Simulation summary

HSE06 run on AgTeO3 [#11] finished: calculated bandgap energy = 2.71 eV
HSE06 run on MoSi [#198] finished: calculated bandgap energy = 0.00 eV
GGA-PBEsol run on Ti4BeN2 [#63] finished: calculated bandgap energy = 0.00 eV
HSE06 run on Bi12MnTa3O28 [#1] finished: calculated bandgap energy = 0.83 eV
HSEsol run on Ba8Bi15PO48 [#149] finished: calculated bandgap energy = 2.58 eV
r²SCAN run on Ca5Sb2Te2 [#64] finished: calculated bandgap energy = 1.11 eV
G0W0 with spin-orbit coupling run on MgHgTe2 [#122] finished: calculated bandgap energy = 1.61 eV
HSE06 run on GdInO3 [P63cm] finished: calculated bandgap energy = 3.47 eV